Crystal, Space group, Theory, Remark, Magnetic moment [μ_B/atom]
MoBi12O20, I23, r²SCAN+rVV10, -, 0.0
Ba6N, Pnma, r²SCAN+D3, the magnetic order is undecided, 0.2
BeZn3S4, P-43m, r²SCAN+rVV10, -, 0.0
TaCo20Se42, P-3, r²SCAN+rVV10, -, 0.0
Be15Sc2Si2, R-3m, DFT-r2SCAN, -, 0.0
Mo3OS5, Cmc21, DFT-r2SCAN, -, 0.0
Pm31ZnN31S, Cm, HSEsol, 4f moments left out, 0.0
Pt3Ir2, R-3m, DFT-r2SCAN, -, 0.0
Bi5La3O12, I-43m, DFT-r2SCAN, -, 0.0
IrRuVMg, Pmma, DFT-r2SCAN, -, 0.0
CsBO2, R-3m, r²SCAN+rVV10, -, 0.0
Tl2O, Immm, DFT-r2SCAN, -, 0.0
As2O5, Pnna, DFT-HSE06, -, 0.0
WP, P-6m2, DFT-r2SCAN, -, 0.0
ZrPr2S5, Pnma, DFT-r2SCAN, 4f moments left out, 0.0
TaLi3Se4, C2/c, r²SCAN+rVV10, -, 0.0
V5Ge3, I4/mcm, DFT-r2SCAN, -, 0.0
Al4Co2LaCa, P21/m, DFT-r2SCAN, -, 0.0
Sn4Pb3In2Ni10Ge10, Amm2, DFT-PBEsol, -, 0.0
MgMnO3, R-3, DFT-HSE06, -, 0.0
RbScOCN2, P4/nmm, r²SCAN+rVV10, -, 0.0
monoclinic WZnO4, -, r²SCAN+rVV10, -, 0.0
BiCuS2, Pnma, r²SCAN+D4, -, 0.0
AgCu5Ca4, C2/m, DFT-r2SCAN, -, 0.0
Ga2ZnHgAs2Se2, Pm, r²SCAN+rVV10, -, 0.0
Cu13O7, C2/c, r²SCAN+U+rVV10, the magnetic order is undecided, 0.1
Bi2ZrCa, P-3m1, r²SCAN+rVV10, -, 0.0
VBaF7, Pa-3, DFT-r2SCAN, -, 0.0
Mo3InO6, P6322, DFT-r2SCAN, -, 0.0
Ni30BaN6, Cmmm, DFT-r2SCAN, the magnetic order is undecided, 0.3
LiZn7V7O24(SO4), P1, r²SCANh, -, 0.0
Nb12KC8Se8, P3m1, DFT-r2SCAN, -, 0.0